Calculated properties

We ran transition-state theory on HSE06-D3(BJ)//r2SCAN+rVV10 on the reaction Hf(NMe2)4 → HfC8H24N4(H)* (in which the surface's O-H bond parts, with what it took from the surface in brackets; Hf(NMe2)4 = tetrakis(dimethylamido)hafnium) at a full inhibitor layer of imidazole (bound by imidazole + OH* → C3H3N2* + H2O; 3.3 per nm²), less one molecule per cell, on a-HfO2 (6.7 OH/nm²) (1.19 nm² surface unit cell, gas-phase pressure of 10 Pa) (remark: not checked against measurements; from a constrained structure, not a true saddle; one patch of a glass that a learned potential made; with estimated vibrations) and found that its common logarithm of the forward reaction rate coefficient (per second, from the adsorbed state) at 250 °C is 11.4.
When the reaction [C5H6O2]H* + HfCpCl3 → [C5H6O2]Hf(C5H5)Cl2* + HCl (HfCpCl3 = trichloro(cyclopentadienyl)hafnium) at a full inhibitor layer of acetylacetone (enol) (bound by Hacac → C5H7O2* + ½ H2; 2.5 per nm²) on bare Ru(0001) (1.57 nm² cell, gas at 10 Pa) is calculated with transition-state theory on r2SCAN+rVV10 (remark: not checked against measurements; from a constrained structure, not a true saddle; the products lie above the transition state; with estimated vibrations), the common logarithm of the forward reaction rate coefficient (per second, from the adsorbed state) at 250 °C is 7.0.
We ran transition-state theory on rev-vdW-DF2//r2SCAN+rVV10 on the reaction [C5H7N2]* + Ru(tmm)(CO)3 → [C5H7N2]Ru(tmm)(CO)2* + CO (Ru(tmm)(CO)3 = tricarbonyl(trimethylenemethane)ruthenium) at a full inhibitor layer of 1,3-dimethylimidazol-2-ylidene (bound by IMe → C5H7N2* + ½ H2; 3.4 per nm²) on TiN(100) (clean surface) (1.78 nm² surface unit cell, gas-phase pressure of 10 Pa) (remark: not checked against measurements; from a constrained structure, not a true saddle; its electronic state is in doubt; with estimated vibrations) and found that its common logarithm of the forward reaction rate coefficient (per second, from the adsorbed state) at 250 °C is -27.9.
When the reaction [C6H13S]* + Hf(NMe2)4 → NMe2* + [C6H13S]Hf(NMe2)3 (Hf(NMe2)4 = tetrakis(dimethylamido)hafnium) at a full inhibitor layer of hexanethiol (bound by HexSH → C6H13S* + ½ H2; 6.1 per nm²) on clean tungsten (110) surface (1.48 nm² surface unit cell, gas-phase pressure of 10 Pa) is calculated with transition-state theory on r2SCAN+rVV10 (remark: not checked against measurements; from a constrained structure, not a true saddle; with estimated vibrations), the common logarithm of the forward reaction rate coefficient (per second, from the adsorbed state) at 250 °C is -99.9.
We ran transition-state theory on optB88-vdW//r2SCAN+rVV10 on the reaction Ru(PhEt)(Et-chd) → RuC8H12* + C8H10* (Ru(PhEt)(Et-chd) = (1-ethyl-1,4-cyclohexadiene)(ethylbenzene)ruthenium) on bare Cu(111) (1.48 nm² cell, gas at 10 Pa) (remark: r2SCAN+rVV10 missed its lab check on sticking probabilities; an approximate top, which may be no true saddle; with estimated vibrations) and found that its common logarithm of the forward reaction rate coefficient (per second, from the adsorbed state) at 250 °C is 5.3.
We ran transition-state theory on ωB97M-V//r2SCAN+rVV10 on the reaction N-H* + Hf(MeCp)2Me(OMe) → N-Hf(MeCp)2(OMe)* + CH4 (Hf(MeCp)2Me(OMe) = methoxo(methyl)bis(methylcyclopentadienyl)hafnium) on NH2-covered SiO2(101) in the α-cristobalite phase with an areal density of 4.9 NH2/nm² (1.63 nm² surface unit cell, gas-phase pressure of 10 Pa) (remark: r2SCAN+rVV10 missed its lab check on sticking probabilities; the slab has a lower form; the surface is metastable, as it has a lower form; with estimated vibrations) and found that its common logarithm of the forward reaction rate coefficient (per second, from the adsorbed state) at 250 °C is -3.2.